DFT results

When S substituting for Cl in YbH2O2Cl (P21/m) (1 in 4) is calculated with r²SCAN, the lattice parameter a is 6.300 Å, the b is 3.573 Å, the lattice parameter c is 6.658 Å, the average bond length at the dopant site (3 nearest neighbors) is 2.206 Å and the volume change per atom is 4.954 %.
We ran PET-OMat-S (machine-learned potential) on the (101̄1) facet of Ca₅Pb₃ (P6₃/mcm) (film 7.8 angstroms in thickness) and found that its γ_surf is 0.56 J m-2.